DFT results

Crystal, System, Theory, Remark, Result
α-cristobalite SiO2(101) surface with 4.9 single silanol groups/nm², "reaction O-SiH(NMe2)2* + NH2 → O-SiH(NMe2)(NMeCH2)* + NH3 (hydrogen abstraction by a radical; following O-H* + SiH(NMe2)3 → O-SiH(NMe2)2* + HNMe2; the grafted Si is bonded to one O of the surface), 1.63 nm² surface cell", r2SCAN+rVV10, -, "zero-point correction to the barrier height measured from the adsorbed reactants -0.08 eV; ΔE_ZPE of the TS, referenced to infinitely separated reactants -0.01 eV; ΔZPVE from isolated reactants to isolated products 0.03 eV"
low-density non-crystalline InGaZnO4 (mass density 4.75 g/cm³), "O atom (neighbours In at 2.09 Å (which has 5 O), In at 2.14 Å (5 O), In at 2.22 Å (5 O), In at 2.32 Å (5 O); 2.66 Å from the defect) at an O vacancy (charge +2; the missing O was bonded to 3 In; nearest metals In at 2.3 Å, In at 2.5 Å, In at 2.7 Å, Ga at 3.2 Å and Ga at 3.6 Å)", LAK on r2SCAN geometries, such values missed their lab check; a learned potential made the glass, ¹⁷O quadrupolar coupling constant C_Q -2.98 MHz; ηQ 0.55